DFT results

According to r2SCAN meta-GGA, Ar at the Σ5 (001) twist grain boundary in bcc Mo (substituting for Mo 0.4 Å from the boundary plane, one solute atom per 0.99 nm²) (remark: this method missed its lab check) has a segregation energy from a substitutional site in bulk Mo (negative if bound) of -1.89 eV.
At the r2SCAN meta-GGA level, solute Pt atoms in cubic AlMo<sub>3</sub> (space group Pm-3n) (rich limits set by the pure elements or spontaneous vacancies, ignoring other compounds) (remark: this method missed its lab check; this route is in doubt) shows an equilibrium activation energy of diffusion by Mo vacancies, from its most stable site (Mo-rich) of 6.46 eV and an equilibrium activation energy of diffusion by Mo vacancies, from its most stable site (Al-rich) of 5.50 eV.
According to GGA-PBEsol, the band of the S-H stretch of weakly hydrogen-bonded SH2 bonded to Zn (one mode per cell) at the reacting site after the step S-H* + HfCl4 → S-HfCl3* + HCl on H<sub>2</sub>S/zb-ZnS(110) (one molecule per top-layer Zn, 1/3 dissociated into SH and H) (1.2 nm² cell) (remark: the product may have lower forms) has a mean length of the stretching bonds of 1.395 Å.
According to rev-vdW-DF2, the reaction Ni(CH2CHCH2)(Cp)* → Ni(CH2CCH2)(Cp)* + H* on Ni-terminated δ-Ni2Si(100) (axes b < a < c) precovered with 5.7 CH3 per nm² (1.05 nm² cell) (remark: this method missed its lab check on clean surfaces' barriers; the layer rearranges into a higher form than its reference, and a lower one may exist) has an activation barrier from the adsorbed reactant of 0.82 eV.
At the GGA-PBEsol level, AlN with 4.17% of anion sites occupied by As, in the layered hexagonal form held flat (stress-free, Al48N46As2 cell) (remark: not checked against measurements) shows a lattice constant a of 3.374 Å and a lattice constant c of 4.128 Å.
According to RPBE//rev-vdW-DF2, ZnCl<sub>2</sub> on Ru(0001) with 15.7 preadsorbed Zn atoms per nm² (1.02 nm² cell) (remark: the same calculation in rev-vdW-DF2 missed its lab check on clean surfaces; an adsorbed state may be short-lived) has a change in adsorption energy from the clean surface (positive if weaker) of 0.67 eV.
At the r²SCAN on HSE06 geometries level, the H<sub>i</sub>–Li<sub>Al</sub> center in 2H-AlN (charge 0, spin 1/2, about Cs symmetry, nucleus: N with 3 Al at 1.82 to 1.85 Å and 1 Li at 1.89 Å, 3.41 Å from the atom with the most spin, mean of 2 alike) (remark: in a test radical the isotropic part was over 25% off the all-electron value) shows an isotropic ¹⁴N hyperfine coupling a of 2.74 MHz and an axial ¹⁴N hyperfine coupling b (A∥ = a + 2b) of 2.25 MHz.
At the r²SCAN on r²SCAN+rVV10 geometries level, a freestanding Hf<sub>0.5</sub>Zr<sub>0.5</sub>O<sub>2</sub> membrane with (111) faces and 6 cation layers, derived from the polar oIII polymorph (Pca2_1) (polar axis c, Hf and Zr in alternate planes, with 1 × (OH⁻ added on the positive face and H⁺ added on the negative face), doped with 2 Y for Hf and 1 O vacancy per 45 Å² cell, dopants in the middle layers) (remark: not checked against measurements; the doped film is only metastable; sensitive to the arrangement of H; its sign can depend on which middle layer the dopants took) shows a change on doping in the vacuum-level step (polarization's positive face minus polarization's negative face) of 0.08 eV.
According to DD-r²SCAN, a vanadium-for-Si substitution next to a P-for-C substitution in 4H-CSi (in its lowest form at each charge) (remark: not checked against measurements) has a lowest principal value of the elastic dipole (positive if it expands the crystal) (charge +1, Fermi level at the valence band top) of 6.4 eV, a middle principal value of the elastic dipole (positive if it expands the crystal) (charge +1, Fermi level at the valence band top) of 26.2 eV and a highest principal value of the elastic dipole (positive if it expands the crystal) (charge +1, Fermi level at the valence band top) of 26.5 eV.
At the r²SCAN with semicore states level, an O atom (bonded to 4 Zn at 1.99 to 2.20 Å) in amorphous indium-zinc oxide (1:5 In:Zn) (defect-free, quenched sample 5) (remark: such values missed their lab check; a learned potential made the glass) shows a quadrupole coupling C_Q of ¹⁷O of 2.59 MHz.
According to PBEsol on HSE06 geometries, an O vacancy with added N (charge +5; 1.4 Å into the amorphous SiO2 from the interface; nearest its centre are N at 0.0 Å, O at 1.2 Å and O at 1.3 Å) in a stack of o-Hf<sub>0.5</sub>Zr<sub>0.5</sub>O<sub>2</sub>(100)/a-SiO<sub>2</sub> heterostructure (remark: atoms' shifts narrowly missed their lab check; one small model of the interface; the alloy is an ordered stand-in; includes a wider rearrangement of the stack; atoms move off their sites) has an initial-state O 1s binding-energy shift caused by the defect (one atom 1.2 Å from the defect's centre) of 3.97 eV, an initial-state O 1s binding-energy shift caused by the defect (one atom 1.3 Å from the defect's centre) of 4.18 eV, an initial-state Si 2p binding-energy shift caused by the defect (one atom 1.9 Å from the defect's centre) of 1.84 eV, an initial-state O 1s binding-energy shift caused by the defect (one atom 2.6 Å from the defect's centre, the 3rd highest in value of 3 sorts there) of 0.93 eV, an initial-state O 1s binding-energy shift caused by the defect (one atom 2.6 Å from the defect's centre, the 2nd highest in value of 3 sorts there) of 1.80 eV and an initial-state O 1s binding-energy shift caused by the defect (one atom 2.6 Å from the defect's centre, the highest in value of 3 sorts there) of 1.89 eV.
At the rev-vdW-DF2 level, the band of the rock of NH2 bonded to Ga (mixed with the wag of NH2 bonded to Ga and Hf; twist of NH2 bonded to Ga and Hf; the higher in wavenumber of 2 such; one mode per cell) at the reacting site after the step N-H* + HfCl4 → N-HfCl3* + HCl on GaN(10-10) surface with each top-layer Ga capped by one NH<sub>2</sub> and each top-layer N by one H (1.0 nm² cell) (remark: not checked against measurements; the product may have lower forms) shows an infrared intensity (per cell, field normal to the surface) of 0.6 km/mol.